Computed values

1. HfZrTiN3 (I4mm), +2.25% biaxial strain in the (100) plane, other dimensions held: PBE computed band gap 0.00 eV
2. PbTiO2S (Pmm2): r2SCAN+rVV10 computed band gap 1.01 eV
3. Sn3SiO8 (R-3): MACE-MPA-0 (machine-learned potential) average volume per atom 10.4 Å3/atom
4. Fe2PtNi (Cmmm), +1.5% biaxial strain in the (010) plane: PBEsol (remark: doubtful) E_strained − E_unstrained 5.601 meV per atom